Simulation summary

Q: What does RPBE//r2SCAN+rVV10 give for the reaction O(surface) + 2 HF(g) → 2 F(surface) + H2O(g) on fluorinated m-HfO₂ (001) surface, bridging F density 7.6 nm⁻², following replacement of 1.9 O nm⁻² at 2 F per O (surface unit cell of 1.05 nm²) (remark: not checked against measurements; a rebuilt layer, which a real surface needn't reach; the starting surface has a lower form)?
A: The mean ΔE_rxn from zero up to this coverage is -1.34 eV and the incremental reaction energy, averaged from 0.9 per nm² up to this coverage is -1.27 eV.

Q: What does RPBE//rev-vdW-DF2 give for RuO₄(ads) → RuO₃(ads) + O(ads) on RuAl(100) (Al termination, H precoverage 16.7 nm⁻²) (1.07 nm² surface supercell) (remark: the surface itself rearranges; the layer rearranges into a higher form than its reference, and a lower one may exist; the saddle has no imaginary mode on a rigid slab)?
A: The transition-state energy relative to the adsorbed reactant is 0.85 eV.

Task: estimate the r2SCAN on r2SCAN+rVV10 geometries result for an S atom (bonded to 2 H, and to Si of the surface) of intact adsorbed H2S on pristine (101̄0) facet of β-phase Si₃N₄ (areal coverage of 0.76 per square nanometer).
Answer: Bader charge on S in the ground state -0.06 e

Q: What does r2SCAN meta-GGA give for an O vacancy near the interface of amorphous HfO2 on amorphous Al2O3 (0.9 Å into the amorphous Al2O3 from interface 1) (remark: one site in one model; a lower structure may be missing; the same calculation in HSE06 missed its lab check)?
A: The thermodynamic charge-state transition energy (+2/0) measured from the valence band top of amorphous HfO₂ is 2.88 eV.

Q: What does r2SCAN ΔSCF give for the metal atom (of those within 4 Å) whose 1s level changes most at interstitial H (charge +1) in non-crystalline In–Ga–Zn oxide with [In]:[Ga]:[Zn] = 5:1:6 (remark: not checked against measurements; a learned potential made the glass; some sites aren't minima in HSE06; some sites include a lasting rearrangement of the glass)?
A: The dispersion (1 s.d.) of zinc 2p core-level shifts among the 17 such sites occupied by zinc is 0.31 eV.

Q: What does r2SCAN meta-GGA give for a defect pair of the C interstitial and a vacancy in cubic rhodium (Rh) (Fm3̄m) (remark: not checked against measurements)?
A: The defect formation energy relative to the lowest-energy C site is 1.32 eV.

Q: What does r2SCAN+rVV10 give for an F atom (bonded to S; one of 2 alike) of intact adsorbed SF4 on (2×2)-O_hcp/Ru(0001) at θ_O = 0.25 (areal coverage of 0.99 per square nanometer) (remark: at best metastable, as a reacted form is lower; a bond of the surface opens)?
A: The internuclear distance of the fluorine-sulfur bond is 1.61 Å and the vertical distance above the highest heavy atom of the adsorbate-free surface is 2.0 Å.

Task: estimate the ωB97X-D3(BJ) result for the activated complex in the gas-phase protolytic reaction between Ta(OH)₂Br₃ and H₂O that yields Ta(OH)₃Br₂ and HBr (singlet channel, step 1 out of 2).
Answer: imaginary-mode wavenumber (magnitude) 66 1/cm and sum of Hirshfeld atomic charges Σq over the fragment from reactant 1 -0.14 e

Task: estimate the r2SCAN+rVV10 with PBEsol's Born charges and ε∞ result for RbNbO₃ in its perovskite form (stress-free, space group Amm2, pseudocubic axes a ≤ b ≤ c, single domain at 0 K and fixed strain) (remark: this method missed its lab check; the perovskite cell is probably only metastable; a very soft mode makes the permittivity uncertain along one axis; the soft mode is very sensitive to the pseudopotentials; the cell is polar, so this may be a frozen ferroelectric's response; one mode may be slightly unstable).
Answer: static dielectric tensor component εaa 1200, εb(0) 15.9 and static permittivity εc 15.9

Task: estimate the ωB97M-V//r2SCAN+rVV10 result for the reaction Hf(OCH3)3* + F* + Si(CH3)3(OCH3)(g) → Hf(OCH3)4* + SiF(CH3)3(g) at a top Hf atom (originally bonded to 6 F; already out on the surface, 6.3 Å from its lattice site) on F-covered monoclinic HfO₂(1̄11), 18.3 F atoms/nm² (rebuilt surface geometry, in-plane cell area 1.31 nm²) (remark: not checked against measurements; includes a rearrangement of the surface; the surface has many rebuilt forms, and lower ones may exist; the surface is metastable, as it has a lower form).
Answer: ligand uptake energy (negative = exothermic) -0.34 eV

Task: estimate the harmonic transition-state theory on rev-vdW-DF2 result for Si₃H₈* dissociation into SiH₃SiHSiH₃* and H* on the Si-terminated (112) surface of tetragonal WSi₂ with 6.4 preadsorbed Br atoms per nm² (1.24 nm² surface supercell) (remark: this method missed its lab check on clean surfaces' barriers; the layer has a lower arrangement that the search missed; the surface itself rearranges; the layer rearranges into a higher form than its reference, and a lower one may exist).
Answer: log₁₀ of the reaction probability per gas-surface collision at 300 °C, without blocking by the layer -10.5

Task: estimate the RPBE//rev-vdW-DF2 result for ligand release Al(N(CH₃)₂)I2* → AlI₂* + N(CH₃)₂* on the Al-terminated D023 ZrAl₃(110) slab (remark: this method puts whole depositions too far uphill).
Answer: reaction energy for separately adsorbed reactants and products -0.32 eV

Q: What does r2SCAN meta-GGA give for a defect pair of P incorporated on the Si sublattice and a missing Hf atom in tetragonal hafnium silicate (HfSiO₄) (I4₁/amd) (charge -3, C2v symmetry, local vibrational mode: the highest of 2) (remark: its lab check passed, but had no case like this)?
A: The harm. freq. is 1209 1/cm.

Task: estimate the HSE06 hybrid DFT result for a defect pair of a substitutional Au dopant and a substitutional S dopant in c-silicon (charge +1, spin 1, about C3v symmetry, nucleus: S with 3 Si at 2.32 Å and 1 Au at 2.71 Å, part of the defect, 2.71 Å from the atom with the most spin) (remark: the ground state is unsure; the isotropic part lacks core polarization).
Answer: A_iso(³³S) -2.08 MHz and uniaxial hyperfine constant (A∥ − a)/2 of sulfur-33 -0.45 MHz

Task: estimate the r2SCAN meta-GGA result for a Zn atom (bonded to 4 O; 3.40 Å from the defect) at an O vacancy holding one H (charge +1; as H on metal; the missing O was bonded to 4 Zn; nearest metals Zn at 1.9 Å, Zn at 2.0 Å, Zn at 2.2 Å, Zn at 2.3 Å and Zn at 2.7 Å) in amorphous In-Zn-O with In:Zn = 1:5 (remark: such values missed their lab check; a learned potential made the glass; the sign means little, as η is near 1).
Answer: QCC C_Q for Zn-67 21.6 MHz and quadrupolar asymmetry parameter ηQ 1

Q: What does ωB97M-V/C-PCM//B3LYP-D4 with no outer waters give for the formation of [TaO(C₅H₇O₂)₂(OH)] from [Ta(C₅H₇O₂)(OH)₄] and C₅H₈O₂ in aqueous solution with release of 2 H₂O (ligand, in any protonation state: acetylacetonate) (remark: not checked against measurements, and ωB97M-V/SMD's mean absolute error on binding constants is 9.3 log units)?
A: The base-10 logarithm of the equilibrium constant at 25 °C is 0.2.

Q: What does harmonic transition-state theory on RPBE//rev-vdW-DF2 give for Al(CH₃CH(CH₂)CH₃)3(ads) → Al(CH₃CH(CH₂)CH₃)2(ads) + CH₃CH(CH₂)CH₃(ads) on NiAl(110) (Al/Ni termination) precovered with 7.3 CO per nm² (1.64 nm² surface supercell) (remark: the barrier may be far too high, as the top wasn't joined to the reactant; any barrier to entering the layer is left out; no saddle, as the path falls straight to the products; may be too fast, as any rise to the separated fragments isn't counted)?
A: The log₁₀ of the reaction probability per gas-surface collision at 300 °C, without blocking by the layer is -31.7.

Task: estimate the r2SCAN meta-GGA result for the Mo_Cu–Mo_Cu defect pair in cubic copper (Cu) (Fm3̄m) (supercell, N_sites = 108).
Answer: Mo–Mo separation in the most stable configuration found 2.37 Å

Task: estimate the optB88-vdW//rev-vdW-DF2 result for MoI4 adsorbed on Mo(110) precovered with 7.1 CH3 per nm² (1.12 nm² cell) (remark: the same calculation in rev-vdW-DF2 missed its lab check on clean surfaces; the layer rearranges into a higher form than its reference, and a lower one may exist; an adsorbed state may be short-lived).
Answer: binding energy to the surface (negative if bound) -0.94 eV

Task: estimate the HSE06-D3(BJ)//r2SCAN+rVV10 with a ωB97M-V cluster correction result for the etch step (*O)ZrF3 + HCl(g) → *OH + ZrClF3(g) (HCl breaking the last Zr-O back bond; once the site has reacted with 2 HF; Zr in place of the reacting Si atom; the site also has a dative bond to *OH) on α-cristobalite SiO₂(101) surface with 4.9 single silanols/nm² (1.63 nm² supercell) (remark: r2SCAN+rVV10 missed its lab check on barriers).
Answer: energy barrier from the adsorbed reactants to the transition state 0.41 eV, ΔETS vs. isolated reactants 0.09 eV, reverse activation energy relative to the adsorbed products 0.36 eV and effective activation energy Ea,eff (largest rise from any state to any subsequent state, desorption included) 1.64 eV

Q: What does PBEsol on r2SCAN geometries give for Ca diffusion by exchange with a vacancy in cubic scandium trialuminide (Al₃Sc) (Pm3̄m) (substituting for Al, as a complex with a vacant Al site) (remark: the same calculation in r2SCAN missed its lab check)?
A: The activation energy of diffusion at a fixed vacancy concentration is 0.89 eV.

Q: What does r2SCAN+rVV10 give for a polar Pca2_1 HfO₂(001) slab between the Ti faces of two TiN(111) electrodes shorted together (8 cation planes thick, rock-salt TiN strained to fit the film, abrupt single-domain model, polarization counted from cubic fluorite, with 1/2 F added for each outermost cation at its top interface, polarized toward the top interface, at the interface that the polarization points away from) (remark: not checked against measurements)?
A: The interlayer spacing between the last cation layer of the film and the first electrode layer is 2.77 Å, the first-layer buckling of the electrode is 0.17 Å, the σ_Bader (electrode half next to the interface) is 6.30 e/nm², the mean QTAIM charge of the outermost O atoms in the film is -1.40 e and the height of the film's outermost O atom relative to its last cation plane is 1.67 Å.

Q: What does r2SCAN with half a core hole give for an O atom (neighbours Ga at 1.87 Å (which has 4 O), Ga at 1.96 Å (5 O), Ga at 2.00 Å (4 O), Ga at 2.25 Å (5 O); 2.92 Å from the defect) at an O vacancy (charge +2; the missing O was bonded to 3 Ga; nearest metals Ga at 2.3 Å, Ga at 2.3 Å, Ga at 2.9 Å, Ga at 3.0 Å and Zn at 3.3 Å) in amorphous Ga-Zn oxide (Ga:Zn = 5:1) (remark: such values missed their lab check; a learned potential made the glass; includes a lasting rearrangement of the glass)?
A: The O K-edge XANES onset shift (same atom, with defect minus without) is -0.89 eV and the shift of the intensity-weighted mean energy of the O K-edge absorption vs. the same atom with the defect absent is -0.05 eV.

Task: estimate the r2SCAN+rVV10 result for a shorted capacitor of (0001)-oriented wurtzite-type Al₀.₆₇Sc₀.₃₃N with (001)-oriented, IrO₂-terminated SrIrO₃ electrodes (8 cation planes thick, ordered alloy with zigzag chains of the rarer cation, cubic perovskite SrIrO3 strained to fit the film, single domain, polarity named as it started, at the interface that the polarization points away from) (remark: not checked against measurements; the electrode is strained by up to 5.1%; the film didn't stay uniform, so its phase and any polarization are only the starting ones; an electrode reconstructed; an interface reacted; the film reconstructed here).
Answer: surface density of contacts between the film's Sc and the electrode's O 8.4 per nm², min. contact length (film Sc to electrode O) 1.95 Å, mean separation of film Sc and electrode O atoms in contact across the interface 2.14 Å, surface density of contacts between the film's Al and the electrode's Ir 2.4 per nm², min. contact length (film Al to electrode Ir) 2.32 Å and mean separation of film Al and electrode Ir atoms in contact across the interface 2.71 Å

Task: estimate the G0W0@ωB97X-D3(BJ)//ωB97X-D3(BJ) result for gaseous Nb(SH)4 (name: tetrakis(sulfanyl)niobium) (remark: not checked against measurements).
Answer: IE of occupied level 7, numbered from the top with degenerate levels merged 11.3 eV, IE of occupied level 8, numbered from the top with degenerate levels merged 11.5 eV, IE of occupied level 9, numbered from the top with degenerate levels merged 14.0 eV, IE of occupied level 10, numbered from the top with degenerate levels merged 14.3 eV, IE of occupied level 11, numbered from the top with degenerate levels merged 14.6 eV and IE of occupied level 12, numbered from the top with degenerate levels merged 22.1 eV

Q: What does HSE06 on r2SCAN+rVV10 geometries give for cubic rocksalt (B1) AlN with 16.7% yttrium substitution on the cation sublattice (fully relaxed, single Al₄₀Y₈N₄₈ SQS) (remark: not checked against measurements)?
A: The valence-band maximum relative to that of the wurtzite phase, aligned at the anions is 1.04 eV and the conduction band minimum relative to that of the wurtzite phase, anion-aligned is -0.21 eV.

Q: What does GGA-PBEsol give for the Fe interstitial in wurtzite zinc oxide (net charge: +2, number of unpaired electrons: 4) (remark: sensitive to a small gap between the defect's levels)?
A: The k_stretch(Fe–O) for the nearest O is 12.8 eV/Å², the Fe–O stretching force constant for the 2nd to 3rd nearest O atoms is 0.8 eV/Å², the Fe–O stretching force constant for the 4th to 5th nearest O atoms is 1.1 eV/Å², the k_stretch(Fe–Zn) for the nearest Zn is 5.5 eV/Å² and the Fe–Zn stretching force constant for the 2nd to 3rd nearest Zn atoms is 3.7 eV/Å².

Q: What does GGA-PBEsol give for Co hopping along the coincidence-site interface of Cu(111) with Si-terminated cubic 3C-SiC(111) (surface cell ratio 13:9, misorientation 13.9°, ε1 = -1.4% and ε2 = -1.4% in SiC) (remark: the same calculation in r2SCAN missed its lab check; an idealized interface)?
A: The activation energy for diffusion along [1̄01] (including any defect formation energy) is 2.18 eV, the activation energy for diffusion along [12̄1] (including any defect formation energy) is 2.18 eV, the activation energy in the easiest direction minus the bulk value is -0.18 eV and the lowest grain-boundary diffusion activation energy relative to bulk, including the segregation energy is -0.64 eV.

Q: What does r2SCAN+rVV10//rev-vdW-DF2 give for Ta(CH₃)₃Cl₂(ads) → Ta(CH₂)(CH₃)₂Cl₂(ads) + H(ads) on TaSi₂(101̄2) (Si termination, I precoverage 6.5 nm⁻²) (1.53 nm² surface supercell) (remark: the same calculation in rev-vdW-DF2 missed its lab check on clean surfaces' barriers; the surface itself rearranges; the layer rearranges into a higher form than its reference, and a lower one may exist; the search may have missed a lower arrangement of the layer)?
A: The Ea,app (from the gas-phase reactant) is 1.89 eV.

Q: What does ωB97X-D3(BJ) give for the reactant complex of the gas-phase protolysis MoCp2Cl2 + N2H4 → Mo(NH2NH)Cp2Cl + HCl (total electron spin 0)?
A: The H-Cl bond distance (bond that forms during the reaction) is 2.44 Å and the Mayer bond order (MBO) of the H–Cl bond created during the reaction is 0.09.

Q: What does r2SCAN meta-GGA give for Ti substituting for Al at the Σ5 (310)[001] symmetric tilt grain boundary in θ-CuAl2 (2.2 solute atoms per nm²) (remark: may include another fault beside the boundary)?
A: The minimum Ti-Al distance is 2.71 Å, the minimum Ti-Cu distance is 2.91 Å, the QTAIM (Bader) atomic charge of the Ti solute is 1.06 e and the expansion normal to the boundary relative to the clean boundary is -0.02 Å.

Q: What does transition-state theory on RPBE//r2SCAN+rVV10 give for the reaction AsH3(g) + Cl* → AsH2* + HCl(g) (exchange with a surface group; the molecule's H atom bonds to the surface group's Cl atom, and the rest of the molecule stays on the surface) at a surface In atom at the trench's edge on otherwise pristine InAs(001)-(2×4)β2 (co-adsorbed H on an adjacent As, slab supercell with 2.96 nm² surface area per side) (remark: not checked against measurements; the barrier may be largely the molecule's release from another site)?
A: The log10 of the reaction rate per free site in s⁻¹ from the gas at 1 Torr and 400 °C is -8.5, the log10 of the reaction rate per free site in s⁻¹ from the gas at 1 Torr and 550 °C is -6.4 and the log10 of the reaction rate per free site in s⁻¹ from the gas at 1 Torr and 700 °C is -4.9.